DFT results

r2SCAN hyperfine tensors predicts that OV⁰ in 3C-SiC (1.13% ¹³C, 0.5% ²⁹Si) at strain ε = (−1%, −1%, 0%) has a number of nuclear quantum memories per colour centre of 0.215.
r2SCAN hyperfine tensors gives 3C-SiC:VV⁰ (back atom: Sn) at [¹³C] = 3.25% and [²⁹Si] = 0.5% a number of nuclear quantum memories per colour centre of 0.495.
VASP (PBE) and PyCCE predicts that NV⁻ in diamond with cap Ge and back Ge+Ge at (+2, +2, −2)% strain, 0.57% ¹³C has a number of nuclear quantum memories per colour centre of 0.158, a T_2* of 4.23 µs and a Hahn-echo coherence time T_2 of 1.70 ms.